Computed values

formula	symmetry	system	theory	remark	result
Nb4Ta3CN6	P3m1, trigonal	As incorporated on the N sublattice (site 1 of 6), 16.7% As	DFT-PBEsol	-	average DOS within approximately ±0.4 eV of the Fermi level 0.296 states/eV per atom
Sn4Se3STe4	Cm, monoclinic	-	DFT (LDA)	-	average DOS within approximately ±0.4 eV of the Fermi level 0.306 states/eV per atom
Ba2Mg6Sn3	P31m	-	MN15-L	-	average DOS within approximately ±0.4 eV of the Fermi level 0.371 states/eV per atom
ZrMo3S6Te2	P3m1	-	rev-vdW-DF2	-	average DOS within approximately ±0.4 eV of the Fermi level 0.229 states/eV per atom
MoW4Ta	P-3m1, trigonal	neutral missing W atom (next to 3 Ta and 5 W), 36-atom cell	HSEsol	-	average DOS within approximately ±0.4 eV of the Fermi level 0.377 states/eV per atom
Zn2AgZr	Fm-3m, cubic	Mg incorporated on the Zn sublattice, 1 in 16	TM	-	average DOS within approximately ±0.4 eV of the Fermi level 0.421 states/eV per atom
OsLaGe3	I4mm, tetragonal	Sn incorporated on the Ge sublattice (6-fold site), 3.7% Sn	HISS	-	average DOS within approximately ±0.4 eV of the Fermi level 0.278 states/eV per atom
CoRhTa4	P4/mcc, tetragonal	-	HISS	-	average DOS within approximately ±0.4 eV of the Fermi level 0.595 states/eV per atom
MgNaRb2F6	I4/mmm, tetragonal	Ba incorporated on the Rb sublattice, 1 in 6	DFT (LDA)	-	average DOS within approximately ±0.4 eV of the Fermi level 1.270 states/eV per atom
SnCdS2	P4/mmm, tetragonal	In incorporated on the Sn sublattice, 1 in 8	DFT-HSE06	-	average DOS within approximately ±0.4 eV of the Fermi level 0.122 states/eV per atom
Pt2S2SeTe	P3m1, trigonal	-	MS1	-	average DOS within approximately ±0.4 eV of the Fermi level 0.201 states/eV per atom
VNb3	Fm-3m, cubic	neutral missing Nb atom (next to 4 Nb and 4 V), 32-atom cell	DFT-r2SCAN	-	average DOS within approximately ±0.4 eV of the Fermi level 1.347 states/eV per atom
FeV2O4	Fd-3m	-	DFT-r2SCAN	-	average DOS within approximately ±0.4 eV of the Fermi level 0.569 states/eV per atom; highest spin moment of any atom 3.604 μB
PdLa4SeS2	P2/m, monoclinic	-	mBEEF	-	average DOS within approximately ±0.4 eV of the Fermi level 0.640 states/eV per atom
CoWZrSi2	I-4m2, tetragonal	Nb incorporated on the W sublattice, 1 in 5	vdW-DF-cx	-	average DOS within approximately ±0.4 eV of the Fermi level 0.903 states/eV per atom; spin polarization around the Fermi energy -12.48 %; total spin moment per cell 5.127 μB; highest spin moment of any atom 0.795 μB
Zr3Hf3CN5	Pmm2, orthorhombic	neutral O at an interstitial site, 24-atom cell	DFT-HSE06	-	average DOS within approximately ±0.4 eV of the Fermi level 0.199 states/eV per atom
NbMo3S8	-	neutral Mo vacancy (site 3 of 3) in a sheet, 36-atom cell	DFT-r2SCAN	-	average DOS within approximately ±0.4 eV of the Fermi level 0.374 states/eV per atom
Ga2V8C3N3	P-3m1, trigonal	-	DFT-PBEsol	-	average DOS within approximately ±0.4 eV of the Fermi level 0.601 states/eV per atom; G_H 150.3 GPa; Young's modulus E in the Hill approximation 372.8 GPa; second-order elastic constant C11 441.6 GPa; second-order elastic constant C12 141.2 GPa; second-order elastic constant C13 147.3 GPa
CoV3Ta2	R-3m, rhombohedral	-	rev-vdW-DF2	-	average DOS within approximately ±0.4 eV of the Fermi level 1.120 states/eV per atom
Sn4CuAg2Co	P2/m, monoclinic	-	DFT-PBEsol	-	average DOS within approximately ±0.4 eV of the Fermi level 0.507 states/eV per atom
Fe6Pt2PdNi	P4mm	-	SOGGA	-	average DOS within approximately ±0.4 eV of the Fermi level 0.927 states/eV per atom; spin polarization around the Fermi energy -37.48 %; highest spin moment of any atom 2.875 μB
GaNb2C MAX phase	P63/mmc, hexagonal	Mo incorporated on the Nb sublattice, 1 in 16	HSEsol	-	average DOS within approximately ±0.4 eV of the Fermi level 0.304 states/eV per atom
RuLaSi2	P21/m, monoclinic	Pd incorporated on the Ru sublattice, 1 in 8	DFT-HSE06	-	average DOS within approximately ±0.4 eV of the Fermi level 0.287 states/eV per atom
Ga8Sr3	C2/m, monoclinic	Sn incorporated on the Ga sublattice (site 2 of 4), 1 in 24	DFT-HSE06	-	average DOS within approximately ±0.4 eV of the Fermi level 0.283 states/eV per atom
Ni6NbTa	Cmmm, orthorhombic	-	DFT-r2SCAN	-	average DOS within approximately ±0.4 eV of the Fermi level 0.451 states/eV per atom; energy relative to the composition-weighted average of TaNi3 and NbNi3 in their I4/mmm forms 0.115 meV/atom
SrMnAsO6	P312	neutral O interstitial, 27-atom cell	AM05	doubtful: the run may have ended in a false, metastable or unconverged electronic or spin state	average DOS within approximately ±0.4 eV of the Fermi level 0.345 states/eV per atom; spin polarization around the Fermi energy 64.67 %; total spin moment per cell 7.2 μB; highest spin moment of any atom 2.264 μB
Cd6S5Se	P2/m, monoclinic	-	DFT-PBEsol	-	average DOS within approximately ±0.4 eV of the Fermi level 0.202 states/eV per atom
YPtSi	Pnma	neutral Pt vacancy, 24-atom cell	HISS+SOC	-	average DOS within approximately ±0.4 eV of the Fermi level 0.306 states/eV per atom
MoVNb2	F-43m, cubic	Hf incorporated on the vanadium sublattice, 1 in 8	DFT-PBEsol	-	average DOS within approximately ±0.4 eV of the Fermi level 1.204 states/eV per atom
Cu3InO6	C2/m	Ni substituting for Cu (4-fold site), 1 in 9	BLYP	-	average DOS within approximately ±0.4 eV of the Fermi level 0.662 states/eV per atom
CaPtGe	P213	-	DFT-PBEsol	-	average DOS within approximately ±0.4 eV of the Fermi level 0.316 states/eV per atom; G_H 8.83 GPa; Young's modulus E in the Hill approximation 25.54 GPa; second-order elastic constant C11 81.42 GPa; second-order elastic constant C12 79.10 GPa; second-order elastic constant C44 24.15 GPa
PdIrLaAs2	P4/nmm, tetragonal	-	BEEF-vdW	-	average DOS within approximately ±0.4 eV of the Fermi level 0.489 states/eV per atom